Calculated properties

| formula | space group | functional | calculated energy gap [eV] |
|---|---|---|---|
| tetragonal Fe1 Hf2 Pt1 Sb2 | I-42d, #122 | hybrid DFT (HSE06) | 1.69 |